| Formula | Case | Method | Remark | Result |
|---|---|---|---|---|
| Si3Ge (P-4m2) doped with boron to 1.9×10²⁰ cm⁻³ (1.56% of the germanium sites) | ordered alloy, neutral dopants in a periodic supercell, undoped r2SCAN lattice parameters | r2SCAN | not checked against measurements | mean linear lattice strain if the cell were freed -0.134 %; lattice strain along c if the cell were freed -0.128 %; lattice strain perpendicular to c if the cell were freed -0.136 %; linear lattice strain per dopant density -7.09 Å³; calculated change in the band gap from the dopants' lattice strain alone -0.009 eV |
| a-HfO2 (6.7 OH/nm²) | reaction O-H* + Ru(tmm)(CO)3 → O-Ru(CO)3(tmm·H)* (Ru(tmm)(CO)3 = tricarbonyl(trimethylenemethane)ruthenium) at a full inhibitor layer of butylphosphonic acid (bound by BuPO3H2 + OH* → PC4H10O3* + H2O; 3.3 per nm²), less one molecule per cell,, A = 1.19 nm², P = 10 Pa | transition-state theory on optB88-vdW//r2SCAN+rVV10 | not checked against measurements; a product has no bond to the surface, and might desorb; from a constrained structure, not a true saddle; one patch of a glass that a learned potential made; the true top may be higher; with estimated vibrations | log10 of the reverse rate constant in s⁻¹ (250 °C) 5.1 |
| amorphous In2O3 | O atom (of a hydroxyl; neighbours In at 2.23 Å (which has 6 O), In at 2.28 Å (6 O), In at 2.38 Å (6 O), In at 2.58 Å (6 O); H at 0.970 Å; 0.97 Å from the defect) at interstitial H (charge +1; as a hydroxyl; nearest metals In at 2.5 Å, In at 2.5 Å, In at 2.6 Å, In at 2.7 Å and In at 2.8 Å) | r2SCAN with a full core hole | such values missed their lab check; a learned potential made the glass | shift of the onset of the O K-edge absorption (relative to the same atom without the defect) 2.22 eV; shift of the centroid of the O K-edge absorption (relative to the same atom without the defect) 1.09 eV |
| the gas-phase dissociation MgMe⁻ → Mg + CH3⁻ | - | ωB97M-V//ωB97X-D3(BJ) | not checked against measurements | dissociation energy at 0 K 1.74 eV |